* Al3Cu2 (P-3m1, #164), isolated 0.5 nm thick (0001) slab, atomic layers: 5, termination: Al on Cu (both faces), unrelaxed first interlayer spacing: 0.95 Å, temperature: 300 K, current direction: [11-20]: PBEsol on rescaled r2SCAN geometries (remark: not checked against measurements) ballistic conductance per width G/W at -0.2 eV relative to the Fermi level 7.41 G₀/nm, ballistic conductance per width G/W at -0.1 eV relative to the Fermi level 7.41 G₀/nm, ballistic conductance per width G/W at +0.1 eV relative to the Fermi level 6.42 G₀/nm, ballistic conductance per width G/W at +0.2 eV relative to the Fermi level 5.75 G₀/nm
* unsupported 6-cation-layer ZrO2 (111) slab cleaved from the monoclinic P21/c phase, clean surfaces, 1 substitutional Ge for Zr in a 49 Å² lateral cell, dopants in the outermost cation layer: r2SCAN on r2SCAN+rVV10 geometries (remark: the same calculation in r2SCAN+rVV10 missed its lab check; includes a lasting rearrangement of the host) ΔE_seg(Ge) relative to the middle of the film, < 0 if favorable -0.747 eV per Ge
* gaseous ZrF2(OH)2, name: difluorodihydroxozirconium: G0W0@ωB97X-D3(BJ)//ωB97X-D3(BJ) (remark: not checked against measurements) EB of occupied level 7 (numbered from the HOMO, degenerate levels grouped) 30.7 eV, EB of occupied level 8 (numbered from the HOMO, degenerate levels grouped) 34.8 eV, EB of occupied level 9 (numbered from the HOMO, degenerate levels grouped) 39.1 eV, EB of occupied level 10 (numbered from the HOMO, degenerate levels grouped) 39.6 eV
* amorphous Al2O3 surface with 7.2 OH groups per nm², band of the O-H stretch of hydrogen-bonded OH bonded to two Al (the higher in wavenumber of 2 such; one mode per cell), lateral cell size 1.1 nm²: PBEsol (remark: such values missed their lab check in r2SCAN+rVV10; one small patch, and a learned potential made the glass) harmonic frequency ω 3331 cm⁻¹
* C_i near the Al2O3/4H-SiC(0001) interface, Al2O3/4H-SiC(000-1) C-face interface 2, 0.5 Å into the amorphous Al2O3, neighbours 1 C, 3 Si at q = +2 and 2 Al, 1 C, 1 Si at q = -4: HSE06 (remark: one site in one model; involves a charge that breaks a bond of the interface's own; this method missed its lab check) C-13 A_iso for the atom with the most unpaired spin in the -3 charge state 89.0 MHz
* polar orthorhombic (Pca21) Hf0.5Zr0.5O2 with Tm on 12.5% of the cation sites and compensating vacancies on 3.12% of the O sites, relaxed lattice parameters and positions (zero stress), one Hf14Zr14Tm4O62 SQS, no configurational averaging: r2SCAN+rVV10 (remark: not checked against measurements) average high-frequency dielectric constant ε∞ 4.74
* Ru(CO)5 on Ru(0001) with 7.5 preadsorbed NH per nm², simulation cell of 1.59 nm² in the surface plane: rev-vdW-DF2 (remark: a ligand is bound by another atom than usual; an adsorbed state may be short-lived; it may split as it lands; the layer has a lower arrangement that the search missed) minimum Ru(ads)-Ru(surf) bond distance 2.64 Å, smallest bond length between C of the adsorbate and Ru of the surface 2.03 Å, d_Ru–O of the adsorbed species 2.30 Å, longest intra-adsorbate C-O bond length 1.24 Å, longest intra-adsorbate Ru-C bond length 1.99 Å
* wet chemical oxidation of the Ga-P bond in GaP (cluster model Ga(OH)2(H2O)-PH2) by aqueous H2O2, with 2 extra water molecules treated explicitly, 1 mol L⁻¹ etchant, oxidation via a multistep mechanism: ωB97M-V/C-PCM//B3LYP-D4 (remark: this method missed its lab check; probably too high, as this functional overestimates saddles with a long O-O bond; includes the metal's uptake of water; the metal may hold too few waters) G_rel(TS3) referenced to separated reactants, P-O bond making, Ga-P and O-O bond breaking plus H transfer, 25 °C 76.8 kJ mol⁻¹
* SiH3N(CH3)2* ⟶ SiH2N(CH3)2* + H* on a 5.1 nm⁻² F-precovered, Si-terminated PtSi(011) surface (b < a < c), simulation cell of 1.58 nm² in the surface plane: harmonic transition-state theory on optB88-vdW//rev-vdW-DF2 (remark: the same calculation in rev-vdW-DF2 missed its lab check on clean surfaces' barriers; the surface itself rearranges; the layer rearranges into a higher form than its reference, and a lower one may exist; DFT didn't follow the whole path; may be too fast, as any rise to the separated fragments isn't counted) log₁₀ of the forward rate constant kf (s⁻¹) at 200 °C 7.1, log₁₀ of the forward rate constant kf (s⁻¹) at 300 °C 7.9, log₁₀ of the forward rate constant kf (s⁻¹) at 400 °C 8.4
* NbC (niobium carbide) (Fm-3m, #225), Ag interstitial (Ag_i): RPBE on r2SCAN geometries (remark: not checked against measurements; the ideal crystal is unstable in this method; it pushes an atom of C off its site) Ag defect formation energy (reference: elemental bulk Ag) 8.62 eV
* α-quartz silica, Au at the Si position (Au_Si), most stable geometry for each charge state: HSEsol (remark: depends on the cell's size; not checked against measurements) lowest principal value of the defect elastic dipole, q = -1, Fermi energy at the valence-band maximum (expansion positive) -1.6 eV, intermediate principal value of the elastic dipole tensor (positive = expansive) for charge state -1, Fermi level at the VBM 8.7 eV, most positive principal value of the elastic dipole tensor for charge state -1, Fermi level pinned at the VBM (positive for an expansive defect) 20.5 eV
* interstitial O in amorphous In-Ga-Zn oxide (In:Ga:Zn = 1:3:2), Fermi level at the conduction band minimum, against ½O2: HSE06 (remark: a learned potential made the glass; not checked against measurements, and a related check on crystals missed) standard deviation of the defect formation energy across sites (q = -2) 0.40 eV
* amorphous In-Ga-Zn oxide (In:Ga:Zn = 1:2:1), O atom (bonded to 1 In, 2 Ga and 1 Zn; 2.84 Å from the defect) at an O vacancy holding one H (charge -1; as H on metal; the missing O was bonded to 1 In, 1 Ga and 1 Zn; nearest metals In at 1.6 Å, Zn at 1.9 Å, Ga at 2.1 Å, Ga at 3.1 Å and Ga at 3.3 Å): HSE06 on r2SCAN geometries (remark: such values missed their lab check; a learned potential made the glass; it may ionize in a larger cell; metals trap two of the electrons, and in HSE06 such forms are almost never as stable as charge +1; includes a lasting rearrangement of the glass) NQCC C_Q for ¹⁷O 2.44 MHz
* Mg at the coincidence interface of Mo(110) with TiN(001), one solute atom per 0.84 nm², matched at 12:10 surface cells, rotated by 26.2°, TiN strained by -1.9% and -4.1%: RPBE (remark: the same calculation in r2SCAN missed its lab check; an idealized interface, with no sites tried inside the TiN; the fracture surfaces are metastable) Rice-Wang change in work of separation per solute atom, solute on the TiN fracture surface (negative if embrittling) 1.13 eV
* amorphous La2Si2O7, reaction La-O + NH3 → La-NH2 + H-O of one molecule with one La-O bond, at one 2.16 Å bond picked for a low transition state and for a low product, with the attacked La bonded to 6 O, and the leaving O to 3 La at angles of 127° and 138° to the bond: r2SCAN+rVV10 (remark: a learned potential made the glass) theoretical zone-centre energy gap of the cell prior to the molecule's arrival 4.59 eV, theoretical Eg (supercell, Γ, pre-reaction complex) 4.73 eV
* non-polar orthorhombic (Pbcn) HfO2 with Y on 6.25% of the cation sites and Ta on 6.25% of the cation sites, clamped to the polar phase's (001) plane at 0% biaxial strain, in its own lowest orientation, one quasi-random Hf28Y2Ta2O64 cell: HSE06 on r2SCAN+rVV10 geometries (remark: not checked against measurements) shift of the highest occupied level from its position in the polar Pca2_1 film, using anion alignment -0.33 eV, lowest unoccupied level relative to that of the polar Pca21 film, aligned at the anions 0.10 eV
* HfZrO4 (HZO) (Pc, #7), vacancy–Sr complex (V_O–Sr_Hf), polar orthorhombic phase, Hf and Zr in alternate (001) planes, charge +1, spin 1/2, on the O site with 2 Hf and 1 Zr at a mean 2.11 Å, about C1 symmetry, nucleus: Sr with 7 O at 2.30 to 2.72 Å, part of the defect, 2.65 Å from the atom with the most spin: r2SCAN on HSE06 geometries (remark: this charge is never the stable one) CQ(⁸⁷Sr) -121 MHz, Voronoi atomic spin population ρ 0.007 electrons
* monoclinic ZrO2 (P21/c), N on O's site next to Ti on Zr's site, charge 0, spin 1/2, on the O site with 3 Zr at a mean 2.09 Å, about C1 symmetry, nucleus: Zr with 6 O at 2.03 to 2.28 Å and 1 N at 2.24 Å, 2.24 Å from the atom with the most spin: r2SCAN on HSE06 geometries (remark: not checked against measurements; this charge is never the stable one) CQ(⁹¹Zr) -28.0 MHz
* HfO2/SiO2/Si0.75Ge0.25(001) (channel strained to Si), Si dangling bond (backed by two Ge and one O) with added OH (charge 0; 0.4 Å into the amorphous SiO2 from the Si0.75Ge0.25/SiO2 interface at the channel's lower face; nearest its centre are O at 0.5 Å, H at 1.0 Å and Si at 1.3 Å) in a stack: PBEsol on HSE06 geometries (remark: atoms' shifts narrowly missed their lab check; one small model of the interface; the alloy is an ordered stand-in) change in initial-state Ge 2p binding energy caused by the defect at one atom 4.2 Å from its centre 0.00 eV, change in initial-state Si 2p binding energy caused by the defect at one atom 4.2 Å from its centre 0.00 eV, defect-induced Si 2p XPS binding energy shift in the initial-state approximation, averaged over 2 atoms located 4.4 Å from the center of the defect 0.03 eV, defect-induced Si 2p XPS binding energy shift in the initial-state approximation, averaged over 2 atoms located 4.9 Å from the center of the defect -0.01 eV
* (2×1)-reconstructed Ge(100) surface with each dimer atom capped by a single H, ordered monolayer of the alkene C14H12 (Ge-H* + R-CH=CH2 → Ge-CH2CH2R*, R = biphenyl-4-yl), coverage 3.13 molecules nm⁻², 2 per surface cell: rev-vdW-DF2 average number of molecule–surface bonds 1 per molecule, mean d(C_mol–Ge_surf) 2.00 Å
* WO3 (tungsten trioxide) (P2_1/c, #14), Pt interstitial (Pt_i), atoms exchanged with reservoirs of the pure elements: rev-vdW-DF2 with HSE06 band edges (remark: a lower state may be missing; not checked against measurements) E_form (EF at midgap) -0.47 eV, most stable charge state with the Fermi level at midgap 4 e
* interstitial oxygen near the interface between amorphous Al2O3 and the underlying amorphous InGa3Zn2O8, 2.2 Å into the amorphous InGa3Zn2O8 from interface 1, bonded to 1 Al + 1 In + 1 Zn at charge +2, bonded to 2 Al + 1 Ga + 1 Zn at charge -2, Fermi level at the VBM of amorphous InGa3Zn2O8, against O2 molecules: HISS (remark: one site in one model; the defect moves or rebonds away from this site; not converged with the cell's size; not checked against measurements) formation energy of the defect with charge q = +2 -3.12 eV
* gas-phase ligand exchange between NbH3Cl2 and BH3 to form NbH4Cl and BH2Cl: CCSD(T)//ωB97X-D3(BJ) (remark: not checked against measurements) enthalpy change from reactants to products at 298 K 120.0 kJ mol⁻¹
* C (carbon) (Fd-3m, #227), H–vacancy complex (H_i–V_C), M_tot = 0 μ_B at q = +1, M_tot = 1 μ_B at q = 0: HSE06 (remark: may be a broken-symmetry spin state; such energies were too low in their lab check) vertical PL energy, conduction band electron captured by the defect at q = +1 4.60 eV, vertical photoionization energy for electron emission from charge state 0 4.87 eV, Eem^vert (h⁺ capture, initial q = 0) 0.43 eV, vertical photoionization energy for hole emission from charge state +1 0.70 eV